DFT results

Crystal & Case & Functional & Remark & Thermodynamic transition level ε(+1/0) relative to the 4H-SiC valence band maximum [eV] \\
\hline
ordinary C–C bond carrying an added Cl atom near the interface of SiO$_{2}$ on the polar surfaces of 4H-SiC (model 4) & 1.1 Å into the 4H-SiC from interface 1, the Si face, (0001), of 4H-SiC against SiO2 & r²SCAN & one site in one model; a metastable level in HSE06; the passivant doesn't stay bonded at the defect; the defect moves or rebonds away from this site; the same calculation in HSE06 missed its lab check & 1.00 \\